DFT results

fcc Rh(111)/O (7.1 atoms/nm²)/fcc Rh(111) interface, stack given from the bottom upwards, close-packed rows parallel, two leads in alignment; LAK + Landauer transport (remark: the same calculation in r2SCAN missed its lab check on sharp joins of pure metals; an idealized interface; a lower structure may exist); resistance-area product 0.332 fΩ m²; mean reflection coefficient for electrons 42.4 %; G/A (Landauer) 1.277 ×10¹⁵ S/m²
the bcc W(110) / 12.3 H atoms per nm² / bcc W(110) junction, listed from the bottom up, close-packed rows parallel; r²SCAN + Landauer transport (remark: this method missed its lab check on sharp joins of pure metals; an idealized interface; a lower structure may exist); resistance-area product 0.471 fΩ m²; mean reflection coefficient for electrons 27.4 %; G/A (Landauer) 0.5822 ×10¹⁵ S/m²
Σ5 (001) twist grain boundary in C11b MoSi2; PBEsol + Landauer transport (remark: the same calculation in r2SCAN missed its lab check on pure metals' clean boundaries; sensitive to the cell, as the crystal has few channels; may not be converged); resistance-area product 38.3 fΩ m²; mean reflection coefficient for electrons 84.1 %; G/A (Landauer) 0.02197 ×10¹⁵ S/m²
the Σ17 (530)[001] symmetric tilt grain boundary in fcc Ir; PBEsol + Landauer transport (remark: the same calculation in r2SCAN missed its lab check); resistance-area product 0.516 fΩ m²; mean reflection coefficient for electrons 51.5 %; G/A (Landauer) 0.9986 ×10¹⁵ S/m²
Σ5 (310)[001] symmetric tilt grain boundary in CsCl-type RhAl; LAK + Landauer transport (remark: the same calculation in r2SCAN missed its lab check on pure metals' clean boundaries); resistance-area product 2.26 fΩ m²; mean reflection coefficient for electrons 49.7 %; G/A (Landauer) 0.2196 ×10¹⁵ S/m²
C40 TaSi2(0001) / 7 atomic planes of Ta-terminated rock-salt TaN(111) / C40 TaSi2(0001) junction, bottom layer first, near-coincidence cell with 3, 7 and 3 surface unit cells, strain no more than 0.4%, twist angles between neighbouring crystals' close-packed directions θ$_{1}$ = 17°, θ$_{2}$ = 17°; PBEsol + Landauer transport (remark: the same calculation in r2SCAN missed its lab check on sharp joins of pure metals; an idealized interface); resistance-area product 4.70 fΩ m²; mean reflection coefficient for electrons 62.0 %; G/A (Landauer) 0.1320 ×10¹⁵ S/m²
Σ29 (730)[001] symmetric tilt grain boundary in bcc Ta; LAK + Landauer transport (remark: the same calculation in r2SCAN missed its lab check); resistance-area product 0.879 fΩ m²; mean reflection coefficient for electrons 59.5 %; G/A (Landauer) 0.6767 ×10¹⁵ S/m²
Σ57 (227)[1-10] symmetric tilt grain boundary in bcc Mo; LAK + Landauer transport (remark: the same calculation in r2SCAN missed its lab check); resistance-area product 0.963 fΩ m²; mean reflection coefficient for electrons 53.2 %; G/A (Landauer) 0.5529 ×10¹⁵ S/m²
asymmetric 41.0° grain boundary (1 -11 7)/(3 -3 1) (Σ57) in CsCl-type RuAl; PBEsol + Landauer transport (remark: the same calculation in r2SCAN missed its lab check on pure metals' clean boundaries; a form of nearly equal energy has another resistance); resistance-area product 1.28 fΩ m²; mean electron reflection probability for incidence from the (1 $\bar{1}$1 7) grain 63.4 %; mean electron reflection probability for incidence from the (3 $\bar{3}$ 1) grain 64.0 %; G/A (Landauer) 0.4962 ×10¹⁵ S/m²
86° asymmetric boundary in hcp ruthenium where an (8 $\bar{9}$ 1 5) plane meets an (4 $\bar{3}$ $\bar{1}$ $\bar{1}$5) plane; PBEsol + Landauer transport (remark: the same calculation in r2SCAN missed its lab check); resistance-area product 0.816 fΩ m²; mean electron reflection probability for incidence from the (8 $\bar{9}$ 1 5) grain 54.2 %; mean electron reflection probability for incidence from the (4 $\bar{3}$ $\bar{1}$ $\bar{1}$5) grain 60.1 %; G/A (Landauer) 0.7002 ×10¹⁵ S/m²
Al substituting for Sc at the asymmetric 35.4° grain boundary (1 -4 1)/(-11 -4 5) (Σ27) in L12 Al3Sc, lowest arrangement found, 3.76 antisite atoms per nm²; LAK + Landauer transport (remark: the same calculation in r2SCAN missed its lab check on pure metals' clean boundaries); resistance-area product 1.76 fΩ m²; mean electron reflection probability for incidence from the (1 $\bar{4}$ 1) grain 50.6 %; mean electron reflection probability for incidence from the ($\bar{1}$1 $\bar{4}$ 5) grain 49.5 %; G/A (Landauer) 0.2844 ×10¹⁵ S/m²
[001] symmetric tilt grain boundary Σ17(530) of fcc copper; PBEsol + Landauer transport (remark: the same calculation in r2SCAN missed its lab check); resistance-area product 0.135 fΩ m²; mean reflection coefficient for electrons 13.6 %; G/A (Landauer) 1.006 ×10¹⁵ S/m²
Σ85 (920)[001] symmetric tilt grain boundary in fcc Al; PBEsol + Landauer transport (remark: the same calculation in r2SCAN missed its lab check); resistance-area product 0.283 fΩ m²; mean reflection coefficient for electrons 30.2 %; G/A (Landauer) 1.067 ×10¹⁵ S/m²
the hcp Ru(0001) / D022 Al3Ti(112) junction, listed from the bottom up, matched at 13:3 surface cells, strained by up to 2%, each crystal's close-packed rows turned from the last one's by 21°; r²SCAN + Landauer transport (remark: this method missed its lab check on sharp joins of pure metals; an idealized interface; it has moments that may be an artifact); resistance-area product 1.62 fΩ m²; average probability that an electron coming from the lower Ru is reflected 79.6 %; mean interface reflection probability for electrons from the upper Al$_{3}$Ti 32.8 %; G/A (Landauer) 0.3460 ×10¹⁵ S/m²
(1 1 10)/[1$\bar{1}$0] STGB in C11b WSi$_{2}$; PBEsol + Landauer transport (remark: the same calculation in r2SCAN missed its lab check on pure metals' clean boundaries; sensitive to the cell, as the crystal has few channels); resistance-area product 7.75 fΩ m²; mean reflection coefficient for electrons 55.8 %; G/A (Landauer) 0.07200 ×10¹⁵ S/m²
the Σ35 (513)[11-2] symmetric tilt grain boundary in CsCl-type NiAl; r²SCAN + Landauer transport (remark: this method missed its lab check on pure metals' clean boundaries); resistance-area product 0.744 fΩ m²; mean reflection coefficient for electrons 43.4 %; G/A (Landauer) 0.5834 ×10¹⁵ S/m²